Relaxed structures from a DFT study of CoAl (Pm-3m); in shear on (110) along [1-11]

They can include metastable forms, forms that only their symmetry keeps from distorting, and reference structures, such as a clean host or a free molecule. Many lattices were held, and may come from another functional.

The crystal (CoAl), relaxed in r2SCAN with its shear strain held at 1.4% and its other strains free:
{"group": "P-1", "cell": {"a": 2.802, "b": 2.819, "c": 2.839, "alpha": 89.76, "beta": 89.98, "gamma": 89.75}, "sites": [["Al", "1h", 0.5, 0.5, 0.5], ["Co", "1a", 0, 0, 0]]}

The crystal (CoAl), relaxed in r2SCAN with its shear strain held at 3.5% and its other strains free:
{"group": "P-1", "cell": {"a": 2.779, "b": 2.814, "c": 2.87, "alpha": 89.43, "beta": 89.94, "gamma": 89.38}, "sites": [["Al", "1h", 0.5, 0.5, 0.5], ["Co", "1a", 0, 0, 0]]}

The crystal (CoAl), relaxed in r2SCAN with its shear strain held at 7% and its other strains free:
{"group": "P-1", "cell": {"a": 2.743, "b": 2.801, "c": 2.928, "alpha": 88.97, "beta": 89.76, "gamma": 88.78}, "sites": [["Al", "1h", 0.5, 0.5, 0.5], ["Co", "1a", 0, 0, 0]]}

The crystal (CoAl), relaxed in r2SCAN with its shear strain held at 10.5% and its other strains free:
{"group": "P-1", "cell": {"a": 2.711, "b": 2.786, "c": 2.991, "alpha": 88.59, "beta": 89.52, "gamma": 88.16}, "sites": [["Al", "1h", 0.5, 0.5, 0.5], ["Co", "1a", 0, 0, 0]]}

The crystal (CoAl), relaxed in r2SCAN with its shear strain held at 14% and its other strains free:
{"group": "P-1", "cell": {"a": 2.682, "b": 2.768, "c": 3.057, "alpha": 88.27, "beta": 89.19, "gamma": 87.53}, "sites": [["Al", "1h", 0.5, 0.5, 0.5], ["Co", "1a", 0, 0, 0]]}

The crystal (CoAl), relaxed in r2SCAN with its shear strain held at 17.5% and its other strains free:
{"group": "P-1", "cell": {"a": 2.657, "b": 2.748, "c": 3.125, "alpha": 88.01, "beta": 88.83, "gamma": 86.84}, "sites": [["Al", "1h", 0.5, 0.5, 0.5], ["Co", "1a", 0, 0, 0]]}

The crystal (CoAl), relaxed in r2SCAN with its shear strain held at 21% and its other strains free:
{"group": "P-1", "cell": {"a": 2.635, "b": 2.728, "c": 3.193, "alpha": 87.77, "beta": 88.42, "gamma": 86.07}, "sites": [["Al", "1h", 0.5, 0.5, 0.5], ["Co", "1a", 0, 0, 0]]}

The crystal (CoAl), relaxed in r2SCAN with its shear strain held at 28% and its other strains free:
{"group": "P-1", "cell": {"a": 2.599, "b": 2.683, "c": 3.333, "alpha": 87.44, "beta": 87.64, "gamma": 84.32}, "sites": [["Al", "1h", 0.5, 0.5, 0.5], ["Co", "1a", 0, 0, 0]]}

The crystal (CoAl), relaxed in r2SCAN with its shear strain held at 31.5% and its other strains free:
{"group": "P-1", "cell": {"a": 2.586, "b": 2.664, "c": 3.397, "alpha": 87.29, "beta": 87.26, "gamma": 83.06}, "sites": [["Al", "1h", 0.5, 0.5, 0.5], ["Co", "1a", 0, 0, 0]]}

The crystal (CoAl), relaxed in r2SCAN with its shear strain held at 24.5% and its other strains free:
{"group": "P-1", "cell": {"a": 2.616, "b": 2.706, "c": 3.263, "alpha": 87.59, "beta": 88.02, "gamma": 85.22}, "sites": [["Al", "1h", 0.5, 0.5, 0.5], ["Co", "1a", 0, 0, 0]]}

The crystal (CoAl), relaxed in PBEsol with its shear strain held at 1.4% and its other strains free:
{"group": "P-1", "cell": {"a": 2.806, "b": 2.822, "c": 2.844, "alpha": 89.79, "beta": 89.99, "gamma": 89.79}, "sites": [["Al", "1h", 0.5, 0.5, 0.5], ["Co", "1a", 0, 0, 0]]}

The crystal (CoAl), relaxed in PBEsol with its shear strain held at 3.5% and its other strains free:
{"group": "P-1", "cell": {"a": 2.783, "b": 2.815, "c": 2.878, "alpha": 89.51, "beta": 89.95, "gamma": 89.46}, "sites": [["Al", "1h", 0.5, 0.5, 0.5], ["Co", "1a", 0, 0, 0]]}

The crystal (CoAl), relaxed in PBEsol with its shear strain held at 7% and its other strains free:
{"group": "P-1", "cell": {"a": 2.747, "b": 2.798, "c": 2.94, "alpha": 89.12, "beta": 89.8, "gamma": 88.93}, "sites": [["Al", "1h", 0.5, 0.5, 0.5], ["Co", "1a", 0, 0, 0]]}

The crystal (CoAl), relaxed in PBEsol with its shear strain held at 10.5% and its other strains free:
{"group": "P-1", "cell": {"a": 2.714, "b": 2.781, "c": 3.005, "alpha": 88.78, "beta": 89.58, "gamma": 88.39}, "sites": [["Al", "1h", 0.5, 0.5, 0.5], ["Co", "1a", 0, 0, 0]]}

The crystal (CoAl), relaxed in PBEsol with its shear strain held at 14% and its other strains free:
{"group": "P-1", "cell": {"a": 2.685, "b": 2.762, "c": 3.071, "alpha": 88.48, "beta": 89.29, "gamma": 87.77}, "sites": [["Al", "1h", 0.5, 0.5, 0.5], ["Co", "1a", 0, 0, 0]]}

The crystal (CoAl), relaxed in PBEsol with its shear strain held at 17.5% and its other strains free:
{"group": "P-1", "cell": {"a": 2.66, "b": 2.74, "c": 3.141, "alpha": 88.25, "beta": 88.96, "gamma": 87.14}, "sites": [["Al", "1h", 0.5, 0.5, 0.5], ["Co", "1a", 0, 0, 0]]}

The crystal (CoAl), relaxed in PBEsol with its shear strain held at 21% and its other strains free:
{"group": "P-1", "cell": {"a": 2.636, "b": 2.716, "c": 3.216, "alpha": 88.1, "beta": 88.66, "gamma": 86.6}, "sites": [["Al", "1h", 0.5, 0.5, 0.5], ["Co", "1a", 0, 0, 0]]}

The crystal (CoAl), relaxed in PBEsol with its shear strain held at 24.5% and its other strains free:
{"group": "P-1", "cell": {"a": 2.613, "b": 2.693, "c": 3.288, "alpha": 87.93, "beta": 88.32, "gamma": 85.95}, "sites": [["Al", "1h", 0.5, 0.5, 0.5], ["Co", "1a", 0, 0, 0]]}

The crystal (CoAl), relaxed in PBEsol with its shear strain held at 28% and its other strains free:
{"group": "P-1", "cell": {"a": 2.595, "b": 2.674, "c": 3.354, "alpha": 87.68, "beta": 87.89, "gamma": 85.05}, "sites": [["Al", "1h", 0.5, 0.5, 0.5], ["Co", "1a", 0, 0, 0]]}

The crystal (CoAl), relaxed in PBEsol with its shear strain held at 35% and its other strains free:
{"group": "P-1", "cell": {"a": 2.571, "b": 2.642, "c": 3.474, "alpha": 87.14, "beta": 86.91, "gamma": 82.36}, "sites": [["Al", "1h", 0.5, 0.5, 0.5], ["Co", "1a", 0, 0, 0]]}

The crystal (CoAl), relaxed in PBEsol with its shear strain held at 31.5% and its other strains free:
{"group": "P-1", "cell": {"a": 2.581, "b": 2.656, "c": 3.417, "alpha": 87.44, "beta": 87.41, "gamma": 83.84}, "sites": [["Al", "1h", 0.5, 0.5, 0.5], ["Co", "1a", 0, 0, 0]]}

The crystal (CoAl), relaxed in PBEsol with its shear strain held at 38.5% and its other strains free:
{"group": "P-1", "cell": {"a": 2.565, "b": 2.63, "c": 3.528, "alpha": 86.78, "beta": 86.37, "gamma": 80.68}, "sites": [["Al", "1h", 0.5, 0.5, 0.5], ["Co", "1a", 0, 0, 0]]}

The crystal (CoAl), relaxed in RPBE with its shear strain held at 1.4% and its other strains free:
{"group": "P-1", "cell": {"a": 2.855, "b": 2.871, "c": 2.894, "alpha": 89.8, "beta": 89.99, "gamma": 89.79}, "sites": [["Al", "1h", 0.5, 0.5, 0.5], ["Co", "1a", 0, 0, 0]]}

The crystal (CoAl), relaxed in RPBE with its shear strain held at 3.5% and its other strains free:
{"group": "P-1", "cell": {"a": 2.831, "b": 2.863, "c": 2.929, "alpha": 89.52, "beta": 89.95, "gamma": 89.48}, "sites": [["Al", "1h", 0.5, 0.5, 0.5], ["Co", "1a", 0, 0, 0]]}

The crystal (CoAl), relaxed in RPBE with its shear strain held at 7% and its other strains free:
{"group": "P-1", "cell": {"a": 2.795, "b": 2.846, "c": 2.992, "alpha": 89.13, "beta": 89.8, "gamma": 88.95}, "sites": [["Al", "1h", 0.5, 0.5, 0.5], ["Co", "1a", 0, 0, 0]]}

The crystal (CoAl), relaxed in RPBE with its shear strain held at 10.5% and its other strains free:
{"group": "P-1", "cell": {"a": 2.761, "b": 2.829, "c": 3.058, "alpha": 88.79, "beta": 89.59, "gamma": 88.43}, "sites": [["Al", "1h", 0.5, 0.5, 0.5], ["Co", "1a", 0, 0, 0]]}

The crystal (CoAl), relaxed in RPBE with its shear strain held at 14% and its other strains free:
{"group": "P-1", "cell": {"a": 2.732, "b": 2.81, "c": 3.126, "alpha": 88.48, "beta": 89.3, "gamma": 87.82}, "sites": [["Al", "1h", 0.5, 0.5, 0.5], ["Co", "1a", 0, 0, 0]]}

The crystal (CoAl), relaxed in RPBE with its shear strain held at 17.5% and its other strains free:
{"group": "P-1", "cell": {"a": 2.706, "b": 2.788, "c": 3.196, "alpha": 88.23, "beta": 88.96, "gamma": 87.18}, "sites": [["Al", "1h", 0.5, 0.5, 0.5], ["Co", "1a", 0, 0, 0]]}

The crystal (CoAl), relaxed in RPBE with its shear strain held at 21% and its other strains free:
{"group": "P-1", "cell": {"a": 2.682, "b": 2.764, "c": 3.271, "alpha": 88.06, "beta": 88.64, "gamma": 86.61}, "sites": [["Al", "1h", 0.5, 0.5, 0.5], ["Co", "1a", 0, 0, 0]]}

The crystal (CoAl), relaxed in RPBE with its shear strain held at 24.5% and its other strains free:
{"group": "P-1", "cell": {"a": 2.659, "b": 2.741, "c": 3.346, "alpha": 87.9, "beta": 88.3, "gamma": 85.98}, "sites": [["Al", "1h", 0.5, 0.5, 0.5], ["Co", "1a", 0, 0, 0]]}

The crystal (CoAl), relaxed in RPBE with its shear strain held at 28% and its other strains free:
{"group": "P-1", "cell": {"a": 2.641, "b": 2.721, "c": 3.414, "alpha": 87.64, "beta": 87.85, "gamma": 85.09}, "sites": [["Al", "1h", 0.5, 0.5, 0.5], ["Co", "1a", 0, 0, 0]]}

The crystal (CoAl), relaxed in RPBE with its shear strain held at 35% and its other strains free:
{"group": "P-1", "cell": {"a": 2.617, "b": 2.689, "c": 3.536, "alpha": 87.07, "beta": 86.85, "gamma": 82.45}, "sites": [["Al", "1h", 0.5, 0.5, 0.5], ["Co", "1a", 0, 0, 0]]}

The crystal (CoAl), relaxed in RPBE with its shear strain held at 31.5% and its other strains free:
{"group": "P-1", "cell": {"a": 2.627, "b": 2.703, "c": 3.478, "alpha": 87.38, "beta": 87.37, "gamma": 83.92}, "sites": [["Al", "1h", 0.5, 0.5, 0.5], ["Co", "1a", 0, 0, 0]]}

The crystal (CoAl), relaxed in RPBE with its shear strain held at 38.5% and its other strains free:
{"group": "P-1", "cell": {"a": 2.611, "b": 2.677, "c": 3.591, "alpha": 86.7, "beta": 86.31, "gamma": 80.78}, "sites": [["Al", "1h", 0.5, 0.5, 0.5], ["Co", "1a", 0, 0, 0]]}
